Simulation summary

[PBEsol] cubic PbZr3O4F6 (space group Fm-3m), P = 4 GPa: volume = 11.3 Å³/atom
[LDA] TiIr3O8 (space group P2/m): lattice constant a = 4.476 Å, lattice constant b = 3.108 Å, lattice constant c = 8.973 Å, density = 10.01 g/cm³, mean distance to the nearest neighbour = 1.949 Å, β of the conventional cell = 90.01 °
[CHGNet 0.3.0 (machine-learned potential)] SnPb3Se4 (space group Cmmm), -1.5% biaxial strain in the (001) plane: energy relative to the unstrained cell = 0.935 meV/atom, mean in-plane stress, positive in tension = -0.323 GPa
[PBEsol] tetragonal strontium hafnium manganese oxide (Sr2HfMnO6) (space group P4/mmm) (remark: not the ground state): largest spin moment on one atom = 2.674 μB
[GLLB-SC] tetragonal calcium titanium tin oxide (Ca2TiSnO6) (space group P4/mmm) (remark: doubtful): mean electron effective mass = 0.85 m_e
[optB88-vdW] LiNb2O5 (space group Cmmm), +0.75% uniaxial strain along [010]: density of states within about 0.2 eV of the Fermi level = 0.215 states/eV per atom, energy relative to the unstrained cell = 0.682 meV/atom, uniaxial stress, positive in tension = 1.725 GPa
[r²SCAN] Mg2GeHfO6 (space group R3): volume = 10.5 Å³/atom
[r²SCAN] trigonal Co-Fe compound Co3Fe (space group P-3m1): net magnetic moment = 2.02 μB/atom
[PBEsol] rhombohedral Ni-Fe compound Ni3Fe (space group R-3m), -1% uniaxial deformation along [11-20]: lattice constant c = 24.23 Å, density = 9.169 g/cm³, mean distance to the nearest neighbour = 2.433 Å, shortest distance from Fe to its first shell of neighbours = 2.433 Å, longest distance from Fe to its first shell of neighbours = 2.464 Å, mean transverse strain = 0.293 %
[PBEsol] monoclinic ordered In0.6Al0.2Ga0.2N (space group Cm): density = 6.295 g/cm³, mean distance to the nearest neighbour = 1.991 Å, lattice constant a = 17.49 Å, lattice constant b = 3.350 Å, lattice constant c = 4.785 Å, β of the conventional cell = 105.8 °
[PBE] rhombohedral lead mercury magnesium telluride (Pb3HgMgTe5) (space group R3m), +2.4% uniaxial deformation along [0001]: mean transverse strain = -0.792 %
[PBE] tetragonal Cs2Mg2SbBi (space group P4mm) (remark: doubtful): static dielectric constant = 14.1
[r²SCAN] cubic Ta (tantalum) (space group Im-3m): density of states within about 0.2 eV of the Fermi level = 1.254 states/eV per atom, mean Fermi velocity = 6.173 10⁵ m/s, Drude plasma energy (mean over directions) = 8.848 eV, resistivity times mean free path, ρλ (mean over directions) = 4.331 10⁻¹⁶ Ω m²; vs experiment: plasma energy 6.2 eV
[PBE] Pd3Ir (space group Pm-3m) (remark: doubtful): mean Fermi velocity = 3.088 10⁵ m/s
[HSE06] TiO2, sheet: calculated smallest direct gap = 4.636 eV
[PBEsol] hexagonal ordered Ta0.4Nb0.6N (space group P-6m2), -2.25% equibiaxial strain in (0001), other strain components zero (remark: doubtful): density of states within about 0.2 eV of the Fermi level = 0.069 states/eV per atom